First-principles data

AsRb<sub>3</sub>Se<sub>4</sub> (space group I-43m) by HSE -> ρ 3.689 g cm⁻³, mean nearest-neighbour (NN) spacing 2.737 angstrom, a-axis length 8.352 angstrom, average of the 4 shortest interatomic distances from the As site 2.333 angstrom
CaAu2Al (space group R-3m) by GGA-PBEsol -> room-temperature resistivity 11.3 uOhm cm
AgIrS<sub>2</sub> (space group R-3m) by HSE -> ΔH<sub>f</sub> -0.32 eV per atom
Hf<sub>2</sub>Mg<sub>3</sub>Sc<sub>6</sub>Ti (space group Cmmm) by vdW-DF-C09 -> cell volume per atom 22.1 Å3/atom
NbP<sub>2</sub> (space group C2/m), (001) plane strained biaxially by +1% by PET-OMat-S (machine-learned potential) -> cell volume per atom 16.5 Å3/atom
9R-BaRuO3 (space group R-3m), -3.6% uniaxial strain along [11-20] by GGA-PBEsol -> lowest ω<sub>opt</sub>(Γ) (< 0 if imaginary) 51.19 cm⁻¹
Ti4LiCu (space group Cmmm) by r²SCAN -> a-axis length 4.124 angstrom, unit-cell parameter b 11.01 angstrom, c lattice constant 4.150 angstrom, ρ 4.618 g cm⁻³, mean nearest-neighbour (NN) spacing 2.746 angstrom, average distance from Li to its 12 nearest neighbors 2.812 angstrom
C<sub>2</sub>SiV<sub>3</sub> (space group P6<sub>3</sub>/mmc), at the lattice parameters of Ti<sub>3</sub>C<sub>2</sub>Si by r²SCAN (remark: doubtful) -> room-temperature resistivity 78.0 uOhm cm